Computed values

1. NaBr2F in P4/mmm: hybrid DFT (HSE06) theoretical bandgap 1.50 eV
2. HfSiO4 in P-6m2, -4.5% biaxial strain parallel to (0001), zero out-of-plane strain: HSE06@PBE theoretical bandgap 6.31 eV [experiment: unstrained HfSiO4 (amorphous): band gap 6.0 eV]
3. Ge2SbGaS5 in P3m1: hybrid DFT (HSE06) theoretical bandgap 0.59 eV
4. W2Mo2S5Se3 in P3m1, +3.6% biaxial strain in the (0001) plane: hybrid DFT (HSE06) theoretical bandgap 0.00 eV